First-principles data

tetragonal MnAu$_{2}$Ag [I-4m2], (100) surface, 6.0 Å thin film
functional: TASK
workfunction: 4.08 eV

hexagonal BaCa$_{3}$Pd [P6$_{3}$/mmc], (10-10) surface, 14.1 Å thin film
functional: r2SCAN
workfunction: 2.49 eV

hexagonal TaMnGe [P-62m], (10-10) surface, 5.6 Å thin film
functional: HSE12s
remark: doubtful
workfunction: 4.29 eV

tetragonal Sc$_{2}$Ti$_{2}$CBi$_{2}$ [I4/mmm], (001) surface, 22.3 Å thin film
functional: PBEsol
workfunction: 3.16 eV

SrRh2Zn2 [I4/mmm], (100) surface, 10.6 Å film
functional: HSE06
workfunction: 3.87 eV

TiAg2Al, (110) film, about 8 Å thick, with W for the outermost Ti
functional: vdW-DF-C09
workfunction: 4.37 eV

OsSbTe [P21/c], (110) surface, 8.9 Å film
functional: HSE06
workfunction: 4.74 eV

tetragonal Au$_{8}$Ge [I4/mmm], (110) surface, 6.2 Å thin film
functional: PBEsol
workfunction: 5.25 eV

tetragonal YTaAl [P4/nmm], (100) surface, 4.1 Å thin film
functional: vdW-DF
workfunction: 2.98 eV

orthorhombic CaLa$_{2}$Ni$_{2}$ [Cmmm], (100) surface, 8.3 Å thin film
functional: r2SCAN
remark: doubtful: the cells may differ in a second way, such as a distortion that only some of them made, so their differences needn't come from the stated change
workfunction: 2.30 eV

tetragonal Fe$_{3}$B$_{2}$ [P4/mbm], (101) surface, 6.3 Å thin film
functional: r2SCAN
remark: doubtful
workfunction: 4.28 eV

LuPb2 [I4/mmm], (100) surface, 9.6 Å film
functional: HISS
workfunction: 3.41 eV

cubic CuSn$_{2}$ [Fm-3m], (111) surface, 18.5 Å thin film
functional: r2SCAN
workfunction: 4.31 eV

tetragonal CaHf$_{2}$Ir$_{2}$ [I4/mmm], (100) surface, 4.4 Å thin film
functional: optB86b-vdW
workfunction: 3.45 eV

Fe4Pd4Ni5 [I4/m], (100) surface, 4.7 Å film
functional: PBEsol
workfunction: 4.62 eV

trigonal nickel diselenide [P-3m1], two-dimensional (2D) nanosheet, 2-layer stack
functional: r²SCAN+D3(BJ)
workfunction: 5.14 eV

tetragonal Y$_{2}$ScCu$_{3}$ [P4/mmm], (101) surface, 12.7 Å thin film
functional: PBEsol
workfunction: 3.40 eV

HfGe, (001)-cut slab, roughly 10 Å in thickness, outermost Ge sites occupied by Si
functional: r2SCAN
workfunction: 3.61 eV

Li$_{3}$YAs$_{2}$, (10-10)-cut slab, thickness: approx. 11 Å, indexing: ordered cell, substitution: In for outermost Li
functional: vdW-DF-cx
workfunction: 4.65 eV

Ba2SrAu6 [P6/mmm], (10-10) surface, 21.4 Å film
functional: HSE06
workfunction: 3.15 eV

C14 ZrV$_{2}$, (10-10) surface, 8.9 Å thin film
functional: vdW-DF2
workfunction: 3.17 eV

tetragonal Rh$_{3}$Cu$_{4}$ [I4/mmm], (110) surface, 9.4 Å thin film
functional: SCAN+rVV10
workfunction: 5.05 eV

monoclinic zirconium(IV) telluride [C2/m], (001) surface, 14.5 Å thin film
functional: HSE06
workfunction: 4.51 eV

tetragonal CaNi$_{2}$Cu$_{4}$ [I4/mmm], (101) surface, 7.6 Å thin film
functional: HSE06
workfunction: 4.27 eV